Calculated properties

crystal; case; functional; result
the first transition state in the aqueous cleavage of the Ge-Si bond of GeH(SiH3)2-SiH3 (a cluster model of SiGe) by F⁻ with NH4⁺; "3 further explicit waters, etchant at 1 mol/L, its parts already together, direct path with no adduct; at this point: Ge-F forms, Ge-O forms and Ge-Si breaks"; B3LYP-D4/C-PCM; "Ge-Si distance (bond to the leaving group) 4.019 Å; magnitude of the imaginary frequency 75 cm-1"
transition state in the aqueous oxidation of the Ge-Si bond of GeH2(SiH3)-SiH3 (a cluster model of SiGe) by Br2; "3 further explicit waters, etchant at 1 mol/L, one-step oxidation; at this point: Ge-Br forms, Si-Br forms, Ge-Si breaks and Br-Br breaks"; B3LYP-D4/C-PCM; "Ge-Si distance (bond to the leaving group) 2.629 Å; magnitude of the imaginary frequency 120 cm-1; Ge-Br distance (forming bond) 2.800 Å; angle between the forming bond and the bond to the leaving group 62 degrees"
the transition state in the aqueous oxidation of the Ge-Si bond of GeH2(SiH3)-SiH3 (a cluster model of SiGe) by H2O2 with HCl; "3 further explicit waters, etchant at 1 mol/L, its parts already together, one-step oxidation; at this point: Ge-O forms, Si-O forms, Ge-Si breaks, O-O breaks and 2 H transfers"; B3LYP-D4/C-PCM; "Ge-Si distance (bond to the leaving group) 2.470 Å; magnitude of the imaginary frequency 441 cm-1; Ge-O distance (forming bond) 2.727 Å; angle between the forming bond and the bond to the leaving group 43 degrees"
second transition state in the aqueous oxidation of the Ge-Si bond of GeH₂(OH)-SiH₃ (a cluster model of SiGe) by ClO⁻; "3 further explicit waters, etchant at 1 mol/L, multistep oxidation; at this point: Si-O forms, Ge-Si breaks and O-Cl breaks"; B3LYP-D4/C-PCM; "Ge-Si distance (bond to the leaving group) 2.382 Å; magnitude of the imaginary frequency 64 cm-1"
fourth transition state in the aqueous oxidation of the Ge-Si bond of Ge(SiH3)2(OH)-SiH3 (a cluster model of SiGe) by H2O2 with F⁻; "3 further explicit waters, etchant at 1 mol/L, its parts already together, multistep oxidation; at this point: Si-F breaks"; B3LYP-D4/C-PCM; "Ge-Si distance (bond to the leaving group) 4.368 Å; magnitude of the imaginary frequency 111 cm-1"
first transition state for oxidising the Ge-Si bond of the cluster Ge(OH)₃-SiH₃ (modelling SiGe) with ClO⁻ in water; "3 further explicit waters, etchant at 1 mol/L, multistep oxidation; at this point: Si-O forms"; B3LYP-D4/C-PCM; "Ge-Si distance (bond to the leaving group) 2.411 Å; magnitude of the imaginary frequency 73 cm-1"
the first intermediate in the aqueous oxidation of the Ge-Si bond of GeH(SiH3)(OH)-SiH3 (a cluster model of SiGe) by H2O2 with HCl; "3 further explicit waters, etchant at 1 mol/L, its parts already together, multistep oxidation; at this point: with the bond whole"; B3LYP-D4/C-PCM; Ge-Si distance (bond to the leaving group) 2.383 Å
intermediate of the Ge(OH)F₂-SiH₃ + F⁻ reaction (Ge–Si cleavage, aqueous, SiGe cluster model); "3 further explicit waters, etchant at 1 mol/L, associative path; at this point: adduct"; B3LYP-D4/C-PCM; Ge-Si distance (bond to the leaving group) 2.390 Å